[r2SCAN meta-GGA] Sc4Pd3Au [Pm]: formation energy = -0.90 eV/atom
[HSE06 hybrid DFT] MgZrCuRh [P-42m]: formation energy = -0.48 eV/atom
[DFT (PBEsol)] ScGaO3 [P6_3/mmc]: formation energy = -2.55 eV/atom
[r²SCAN-L] cesium lead bromide [I4/mcm]: formation energy = -1.56 eV/atom